Computed values

We ran HSE06 on P incorporated on the N sublattice (site 2 of 2) in C3 N4 Nb7 (space group P-6m2, No. 187) (8.33% P) and found that its density of states within about 0.4 eV of the Fermi energy is 0.364 states/eV per atom.
When In3 Ni2 Sb1 (space group Fmm2, No. 42) is calculated with r²SCAN, the density of states within about 0.4 eV of the Fermi energy is 0.461 states/eV per atom.
When Bi substituting for Al (site 1 of 2) in D022 VAl3 (space group I4/mmm) (1 in 27) is calculated with r2SCAN+SOC (remark: doubtful: the average over energy may be far from the value at the Fermi level itself, and can even change the other way), the density of states within about 0.4 eV of the Fermi energy is 0.334 states/eV per atom.
When C1 Si4 Sn1 (space group Cm, No. 8) is calculated with r²SCAN, the density of states within about 0.4 eV of the Fermi energy is 0.116 states/eV per atom.
When Al1 Cr7 Ta3 V1 (space group P3m1, No. 156) is calculated with GAM, the density of states within about 0.4 eV of the Fermi energy is 0.837 states/eV per atom.
When Cu1 Ga1 N1 Sr1 (space group P4/nmm, No. 129) is calculated with PBEsol, the density of states within about 0.4 eV of the Fermi energy is 0.287 states/eV per atom.
We ran r2SCAN+SOC on Sc7TaAg4Zn4 (space group C2/m) (far pair) and found that its density of states within about 0.4 eV of the Fermi energy is 0.800 states/eV per atom.
When neutral Mo on the P site in Co1 Mo1 P2 (space group P63/mmc, No. 194) (32-atom cell) is calculated with r²SCAN, the density of states within about 0.4 eV of the Fermi energy is 0.365 states/eV per atom.
When Ir substituting for Os in UOs3B2 (space group P6/mmm) (5.56% Ir) is calculated with r²SCAN, the density of states within about 0.4 eV of the Fermi energy is 0.589 states/eV per atom, the degree of spin polarisation around E_F is 30.14 %, the net spin magnetic moment per cell is 6.968 μ_B and the largest local magnetic moment (spin contribution) is 1.666 μ_B.
We ran OFR2 on a neutral Al vacancy (12-fold site) in MgPtAl5 (space group P4/mmm) (28-atom cell) and found that its density of states within about 0.4 eV of the Fermi energy is 0.361 states/eV per atom.
We ran LDA on Ba7 Bi3 O2 (space group I4/mmm, No. 139) and found that its density of states within about 0.4 eV of the Fermi energy is 0.459 states/eV per atom.
We ran HSE06 on Sb3 Y5 (space group P63/mcm, No. 193) and found that its density of states within about 0.4 eV of the Fermi energy is 0.612 states/eV per atom.